DFT results

crystal  space group  theory  result
PtZr₂Sb₄  #6  r²SCAN+rVV10  crystal density 9.04 g/cm³; energy relative to competing phases 91 meV per atom; cohesive energy per atom 4.84 eV/atom; total DOS at the Fermi energy 0.33 per eV per atom
In₂Sr  #194  DFT (r2SCAN)  crystal density 5.89 g/cm³; energy relative to competing phases -101 meV per atom; cohesive energy per atom 2.82 eV/atom; total DOS at the Fermi energy 0.11 per eV per atom
Mg₅SrGe₃  #62  DFT (r2SCAN)  crystal density 3.58 g/cm³; energy relative to competing phases 21 meV per atom; cohesive energy per atom 2.87 eV/atom; total DOS at the Fermi energy 0.11 per eV per atom
BiMoS3  P21  r²SCAN+rVV10  crystal density 5.87 g/cm³; energy relative to competing phases 86 meV per atom; cohesive energy per atom 4.22 eV/atom
HgS₂  #113  r²SCAN+rVV10  crystal density 6.53 g/cm³; cohesive energy per atom 2.36 eV/atom
MoLi₂Te₃  #2  DFT (r2SCAN)  crystal density 5.25 g/cm³; energy relative to competing phases 41 meV per atom; cohesive energy per atom 3.31 eV/atom; total DOS at the Fermi energy 0.18 per eV per atom
SnAl₂ZnO₆  #14  r²SCAN+rVV10  crystal density 5.64 g/cm³; energy relative to competing phases 75 meV per atom; cohesive energy per atom 5.55 eV/atom
Cu₄Y₃  #63  DFT (r2SCAN)  crystal density 6.23 g/cm³; cohesive energy per atom 4.19 eV/atom
SnMnBi₂S₆  #7  r²SCAN+rVV10  crystal density 5.84 g/cm³; energy relative to competing phases 32 meV per atom; cohesive energy per atom 3.62 eV/atom
MnLaF₆  #2  r²SCAN+U  crystal density 4.63 g/cm³; energy relative to competing phases 12 meV per atom
Nb3Pd4C3  I4/mmm  DFT (r2SCAN)  crystal density 9.45 g/cm³; energy relative to competing phases 101 meV per atom; cohesive energy per atom 6.21 eV/atom; total DOS at the Fermi energy 0.62 per eV per atom
Al₄Mo₃B₂  #12  DFT (r2SCAN)  crystal density 6.04 g/cm³; energy relative to competing phases 66 meV per atom; cohesive energy per atom 5.23 eV/atom; total DOS at the Fermi energy 0.31 per eV per atom
VTe2  P-1  r²SCAN+rVV10  crystal density 6.41 g/cm³; cohesive energy per atom 3.70 eV/atom; total DOS at the Fermi energy 0.241 per eV per atom
MnInO₅As  #58  r²SCAN+U+rVV10  crystal density 4.58 g/cm³; energy relative to competing phases 71 meV per atom
InHfPSe6  C2/m  r²SCAN+rVV10  crystal density 5.57 g/cm³; energy relative to competing phases 45 meV per atom; cohesive energy per atom 3.95 eV/atom
ScVO3  P63mc  r²SCAN+U  crystal density 4.22 g/cm³; energy relative to competing phases 108 meV per atom